1. PtTe (R-3m), at 300 K: r2SCAN+rVV10 percentage ratio of third-order to harmonic forces under classical thermal sampling 21, Γ_4ph as a percentage of Γ_total for heat-carrying phonons 7, percent of lattice heat conduction due to interband phonon tunneling 1
2. weberite-type Nd3NbO7 (Pnma, orthorhombic), 600 K: r²SCAN percentage ratio of third-order to harmonic forces under classical thermal sampling 21, Γ_4ph as a percentage of Γ_total for heat-carrying phonons 19, percent of lattice heat conduction due to interband phonon tunneling 48